Calculated properties

Calculations on Sr4Rh2CuZn (P-6m2) with r²SCAN+rVV10 yield a Rh–Cu nearest-neighbor distance of 2.47 Å, a Rh–Zn nearest-neighbor distance of 2.47 Å and a Sr–Rh nearest-neighbor distance of 3.15 Å.

Calculations on copper thiophosphate (P-43m) with r²SCAN yield a P–S nearest-neighbor distance of 2.10 Å and a Cu–S nearest-neighbor distance of 2.28 Å.

With r²SCAN, we obtain for Hf6ZnIn (P4/mmm) a distance between nearest hafnium atoms of 3.03 Å, a Hf–Zn nearest-neighbor distance of 3.03 Å and a Hf–In nearest-neighbor distance of 3.08 Å.

Calculations on V6PdSn (Pm-3) with r²SCAN yield a distance between nearest vanadium atoms of 2.38 Å, a V–Pd nearest-neighbor distance of 2.73 Å and a V–Sn nearest-neighbor distance of 2.76 Å.

With r²SCAN, we obtain for BaCuAmO2(BO3) (P4bm) a B–O nearest-neighbor distance of 1.38 Å, a Cu–O nearest-neighbor distance of 1.94 Å, an Am–O nearest-neighbor distance of 2.46 Å and a Ba–O nearest-neighbor distance of 2.78 Å.

Calculations on Sr2Cu4SnSb3 (P-4m2) with r²SCAN yield a Cu–Sb nearest-neighbor distance of 2.57 Å, a Cu–Sn nearest-neighbor distance of 2.70 Å and a Sr–Sb nearest-neighbor distance of 3.41 Å.

Calculations on MgRuO4 (P2/c) with r²SCAN yield a Ru–O nearest-neighbor distance of 1.79 Å and a Mg–O nearest-neighbor distance of 2.04 Å.

With r²SCAN+rVV10, we obtain for SbICl6 (P-1) a Sb–Cl nearest-neighbor distance of 2.35 Å and an I–Cl nearest-neighbor distance of 2.56 Å.

Calculations on AuSn2SeS3 (R-3m) with r²SCAN+rVV10 yield an Au–S nearest-neighbor distance of 2.37 Å, a Sn–S nearest-neighbor distance of 2.59 Å and a Sn–Se nearest-neighbor distance of 2.74 Å.

With r²SCAN, we obtain for MgGa2Sn2 (P4/mbm) a distance between nearest gallium atoms of 2.56 Å, a Ga–Sn nearest-neighbor distance of 2.88 Å and a Mg–Ga nearest-neighbor distance of 2.92 Å.

Calculations on Mg2Pt4Zn3 (C2/m) with r²SCAN yield a distance between nearest zinc atoms of 2.51 Å, a Pt–Zn nearest-neighbor distance of 2.64 Å and a Mg–Pt nearest-neighbor distance of 2.68 Å.

Calculations on alpha-calcium chromite with r²SCAN+U yield a Cr–O nearest-neighbor distance of 1.96 Å and a Ca–O nearest-neighbor distance of 2.28 Å.

With r²SCAN, we obtain for Y8AsP4S3 (R-3m) an Y–P nearest-neighbor distance of 2.79 Å, an Y–As nearest-neighbor distance of 2.85 Å and an Y–S nearest-neighbor distance of 2.85 Å.

With r²SCAN, we obtain for Sr2Ag3ZnGa4 (P-4m2) an Ag–Ga nearest-neighbor distance of 2.61 Å, a Zn–Ga nearest-neighbor distance of 2.61 Å and a Sr–Ag nearest-neighbor distance of 3.40 Å.

Calculations on nickel tantalate (P321) with r²SCAN+U yield a Ta–O nearest-neighbor distance of 1.90 Å and a Ni–O nearest-neighbor distance of 2.04 Å.

With r²SCAN, we obtain for Hf3Zr3In2 (Pmmm) a Hf–In nearest-neighbor distance of 3.13 Å and a Hf–Zr nearest-neighbor distance of 3.13 Å.

With r²SCAN+rVV10, we obtain for C12H15ClN4O7 (P-1) a H–O nearest-neighbor distance of 0.97 Å, a H–N nearest-neighbor distance of 1.02 Å, a C–H nearest-neighbor distance of 1.08 Å, a C–O nearest-neighbor distance of 1.21 Å, a C–N nearest-neighbor distance of 1.31 Å and a distance between nearest carbon atoms of 1.39 Å.

With r²SCAN+rVV10, we obtain for Ge3Te2Se (Pmmn) a Ge–Se nearest-neighbor distance of 2.54 Å and a Ge–Te nearest-neighbor distance of 2.89 Å.

With r²SCAN, we obtain for NiRhCuZn (F-43m) a Ni–Cu nearest-neighbor distance of 2.51 Å, a Ni–Zn nearest-neighbor distance of 2.51 Å and a Rh–Cu nearest-neighbor distance of 2.51 Å.

With r²SCAN+rVV10, we obtain for dimethylammonium copper trichloride (P-1) a N–H nearest-neighbor distance of 1.03 Å, a H–C nearest-neighbor distance of 1.09 Å and a Cu–Cl nearest-neighbor distance of 2.24 Å.

Calculations on Pd5AgAu6 (Cmmm) with r²SCAN yield a Pd–Au nearest-neighbor distance of 2.82 Å and an Ag–Au nearest-neighbor distance of 2.86 Å.

Calculations on LaPdAlSi2 (I-4m2) with r²SCAN yield a distance between nearest silicon atoms of 2.40 Å, an Al–Si nearest-neighbor distance of 2.53 Å, a Pd–Si nearest-neighbor distance of 2.53 Å and a La–Si nearest-neighbor distance of 3.20 Å.

With r²SCAN, we obtain for Y2CuAu (P21/m) a Cu–Au nearest-neighbor distance of 2.83 Å, an Y–Cu nearest-neighbor distance of 2.95 Å and an Y–Au nearest-neighbor distance of 2.97 Å.

With r²SCAN, we obtain for CaPt3As (P4/nmm) a Pt–As nearest-neighbor distance of 2.32 Å and a Ca–Pt nearest-neighbor distance of 3.00 Å.